Computed values

RuNi3Al4 (P4/mmm, no. 123) by DFT-HSE06 → calculated band gap 0.0 eV
Sr4GeS5 (I4/mmm, no. 139) by DFT-HSE06 → calculated band gap 1.8 eV
Mg2Zr3O8 (C2/m) by DFT-PBEsol → calculated band gap 3.8 eV
CsTlIn2I4 (P2/m) by SCAN0 → calculated band gap 3.5 eV